Computed values

Compound; Case; Functional; Remark; Result
gadolinium-doped ZrO2 in the polar Pca2_1 phase, Gd on 6.25% of cation sites with compensating V_O on 1.56% of O sites; (111) growth plane, -1% biaxial strain, disorder represented by a single quasi-random Zr30Gd2O63 supercell; r2SCAN+rVV10; not checked against measurements; "lattice constant a 5.250 Å; b-axis lattice parameter 5.068 Å; c lattice parameter 5.124 Å"
diffusion of the Ru vacancy along the Σ3 (112)[1-10] symmetric tilt grain boundary in CsCl-type RuAl; -; DFT (PBEsol); not checked against measurements; energy change on moving the defect from bulk RuAl to the boundary (negative if energetically favourable) -0.19 eV
wurtzite AlN with B on 8.33% of the cation sites; stress-free, one quasi-random Al44B4N48 cell; DFT (PBEsol); -; "ε_⊥(0) relative to c at fixed strain 8.59; κ_33 (static, fixed strain) 10.18"
rutile SnO2; point defect Hg_Sn, charge -2, atom: O with 2 Sn at 1.97 to 1.98 Å and 1 Hg at 2.29 Å, 2.3 Å from the defect; r2SCAN ΔSCF; such values missed their lab check; "O 1s core-level shift relative to the perfect crystal -1.66 eV; O 1s BE shift due to initial-state effects, relative to the perfect lattice -1.59 eV; final-state contribution to the O 1s core-level shift relative to the perfect crystal -0.07 eV"
low-density amorphous structure of InGaZnO4 at 5.24 grams per cubic centimetre; "O atom (bonded to 1 In and 2 Ga; 3.59 Å from the defect) at interstitial H (charge +1; as a hydroxyl; nearest metals Ga at 2.4 Å, Ga at 2.5 Å, Ga at 2.5 Å, Ga at 2.6 Å and Zn at 2.8 Å)"; DFT (r2SCAN); "not checked against measurements; a learned potential made the glass; without the cell's charged background, about 0.2 eV higher per unit of positive charge; with the core hole its sign may differ"; "O 1s XPS binding energy shift (initial-state approximation) referenced to the mean of all O sites in the defect-free film 0.23 eV; O 1s BE shift (initial state only, same atom, defective minus pristine) 0.12 eV"
amorphous HfO2 with 6.7 OH per 100 Å² of surface; "reaction O-H* + Hf(NEtMe)4 → O-Hf(NEtMe)3* + HNEtMe (Hf(NEtMe)4 = tetrakis(ethylmethylamido)hafnium) at a full inhibitor layer of (dimethylamino)trimethylsilane (bound by SiMe3(NMe2) + H* → SiC3H9* + C2H7N; 2.5 per nm²), cell footprint 1.19 nm²"; ωB97M-V//r2SCAN+rVV10; "not checked against measurements; a surface atom is drawn up, over an unknown barrier; one patch of a glass that a learned potential made; other bonds change too"; overall reaction energy, separated reactants to separated products 0.59 eV
bare NiAl(110); "surface Al atom (bonded to 6 Ni and 3 Al, and to N of the adsorbate; 0.2 Å above the adsorbate-free surface's top heavy atom) beside intact adsorbed SiH3(NMe2), coverage 1.08 per nm²"; r2SCAN ΔSCF on r2SCAN+rVV10 geometries; "its lab check passed, but had no case like this; its calibration, in a metal, may not carry over"; Al 2p3/2 binding energy (referenced to the Fermi level, calibrated to one measured line) 72.84 eV
decomposition of adsorbed CH2C to adsorbed CHC and adsorbed H on silicon-terminated HfSi(210) (indexed with b < c < a); -; rev-vdW-DF2; this method missed its lab check; energy barrier for the surface reaction from the adsorbed initial state 1.04 eV
gaseous WOI⁺; triplet, cation of: iodooxotungsten; ωB97M-V//ωB97X-D3(BJ); the singlet is spin-contaminated, so the true gap is probably about twice this; singlet–triplet electronic energy gap (E_S − E_T) 0.29 eV
amorphous In-Zn-O with In:Zn = 1:3; "O atom (bonded to 1 In and 3 Zn; 3.97 Å from the defect) at interstitial H (charge -1; as H on metal; nearest metals Zn at 1.7 Å, Zn at 1.8 Å, Zn at 2.5 Å, Zn at 2.6 Å and Zn at 3.0 Å)"; HSE06 on r2SCAN geometries; "such values missed their lab check; a learned potential made the glass; usually not the lowest form at this charge; includes a lasting rearrangement of the glass"; ¹⁷O C_Q -2.84 MHz
gaseous IrI(CO); name: carbonyliodoiridium; CCSD(T)//ωB97X-D3(BJ); "not checked against measurements; a ground state's spin is unsure; probably a little low, as the bonds to iodine come out too short"; vertical electron affinity 3.24 eV
HfF4(100) with one added HfF4 unit; ligand transfer F* + AlCl(CH3)2 → Cl* + AlF(CH3)2, which hands Cl to the added Hf atom (originally bonded to 6 F), 1.52 nm² cell; rev-vdW-DF2//r2SCAN+rVV10; not checked against measurements; "energy of adsorption before the reaction step (negative if bound) -1.44 eV; overall reaction energy, separated reactants to separated products 0.04 eV; reaction energy with products still adsorbed, relative to the separated reactants -1.61 eV; ΔE_des of the gaseous product 1.65 eV"
abstraction reaction Hf(CH3O)4 + H → Hf(CH3O)3(HCHO) + H2 in the gas phase; -; ωB97X-D3(BJ); -; "activation entropy at 298 K and 1 bar relative to the separated reactants on the doublet surface -71.6 J/(mol K); ΔZPVE from the separated reactants to the doublet TS -6.2 kJ/mol"
amorphous In-Ga-Zn oxide (In:Ga:Zn = 3:1:1); "In atom (with a share of the trapped electrons; neighbours O at 2.13, 2.13 and 2.49 Å; nearest metal In at 2.95 Å; 2.92 Å from the defect) at interstitial H (charge -1; as a hydroxyl; nearest metals In at 2.7 Å, In at 2.7 Å, In at 2.9 Å, In at 3.0 Å and Ga at 3.0 Å)"; DFT (r2SCAN); "a learned potential made the glass; metals trap two of the electrons, and in HSE06 such forms are almost never as stable as charge +1"; change in s-orbital occupation in the atomic sphere relative to the same atom in the defect-free structure 0.31
monoclinic HfO2(010) between TiN(001) electrodes; "O atom (bonded to 1 Ti at 2.25 Å and 4 Hf at 2.27 to 2.50 Å; 2.2 Å into the monoclinic HfO2(010) from the electrode's outer plane) in a stack"; r2SCAN ΔSCF; "atoms' shifts narrowly missed their lab check; one small model of the interface; the stack has a lower, rebuilt form; the oxide's binding energies are probably too high"; O 1s binding energy relative to the Fermi level, calibrated to one measured line 531.43 eV
CH2CCHCCH2 adsorbed at the (011) face of PtSi with Si termination (axis convention b < a < c); -; rev-vdW-DF2; this method missed its lab check; energy of formation from CH4(g) and H2(g) 5.46 eV
HfO2:(Ga,Ta) in the polar Pca2₁ phase, on 12.5% and 12.5% of cation sites respectively; zero external stress, one Hf24Ga4Ta4O64 SQS supercell, one domain, index 1 for the long axis and 3 for the polar axis, pointing along P relative to fluorite; DFT (r2SCAN); "not checked against measurements; the polar phase is strongly distorted"; "elastic constant C44 75 GPa; elastic constant C55 22 GPa; elastic constant C66 77 GPa"
periclase (MgO); point defect Va_Mg, +2 charge state, total spin 2, point group close to D_4h; PBEsol on HSE06 geometries; "HSE06, which gave the structure, may spread the hole too far; not a gapped ground state in this method"; "net spin magnetization summed over all Mg sites -0.05 electrons; net spin magnetization summed over all O sites 4.05 electrons"
amorphous mixed oxide of indium, gallium and zinc in the atomic proportions 3:1:2; "Zn atom (bonded to 4 O; 2.72 Å from the defect) at interstitial H (charge -1; as a hydroxyl; nearest metals Ga at 2.4 Å, In at 2.6 Å, Zn at 2.7 Å, In at 2.7 Å and In at 2.9 Å)"; HSE06 on r2SCAN geometries; "such values missed their lab check; a learned potential made the glass; metals trap two of the electrons, and in HSE06 such forms are almost never as stable as charge +1; includes a lasting rearrangement of the glass"; ⁶⁷Zn quadrupole coupling C_Q (eQV_zz/h) 20.6 MHz
a-Si3N4 with 4.3 NH2/nm² and 4.3 NH/nm²; "tricarbonyl(trimethylenemethane)ruthenium adsorbed on a full inhibitor layer of butylamine (bound by BuNH2 → C4H11N*; 1.7 per nm²), supercell area 1.16 nm², p_gas = 10 Pa"; transition-state theory on HSE06-D3(BJ)//r2SCAN+rVV10; "not checked against measurements; one patch of a glass that a learned potential made; the reference layer relaxed to a lower form; the slab has a lower form; with estimated vibrations"; log10(θ) at adsorption-desorption equilibrium for the intact molecule, 250 °C, reactions ignored -6.9
reaction Ru(EtCp)(dmpd)* → Ru(EtCp)* + dmpd* on Ru(0001) precovered with 10.1 H per nm²; 1.59 nm² cell, dmpd: 2,4-dimethylpentadienyl; harmonic transition-state theory on rev-vdW-DF2; "this method missed its lab check on clean surfaces' barriers; the search may have missed a lower arrangement of the layer; only an estimate, as no saddle converged; may be too fast, as any rise to the separated fragments isn't counted; further bonds break past the saddle"; "log10(k_f/s⁻¹) at 200 °C 6.9; log10(k_f/s⁻¹) at 300 °C 8.0; log10(k_f/s⁻¹) at 400 °C 8.8"
calcium-doped Hf0.5Zr0.5O2 in the polar Pca2_1 phase, Ca on 6.25% of cation sites with compensating V_O on 3.12% of O sites; (001) growth plane, -2% biaxial strain, disorder represented by a single quasi-random Hf15Zr15Ca2O62 supercell; r2SCAN+rVV10; -; "ECN of O 3.4; mean bond length at O sites 2.120 Å"
Si–N bond cleavage by HF at Si(NH2)2-NH in the Si(NH2)2NH(SiH2NH)3 ring (silicon nitride cluster model) in aqueous solution; extra explicit waters: 3, etchant: 1 M, mechanism: associative; ωB97M-V/C-PCM//B3LYP-D4; this method missed its lab check; ΔG of the product complex vs. separated reactants (25 °C) -66.9 kJ/mol
Mo(110), with half a layer of O in threefold hollows (2×1); "C atom (in C2H5; bonded to 3 H and C) of reacted ZnEt2 (split into C2H5Zn (on Mo) and C2H5 (on Mo)), coverage 0.89 per nm²"; RPBE ΔSCF on r2SCAN+rVV10 geometries; "not checked against measurements; other products may be lower"; C 1s XPS chemical shift from C bound to 3 H and one C in gas-phase Zn(C2H5)2, with the work function of the surface before adsorption added -1.27 eV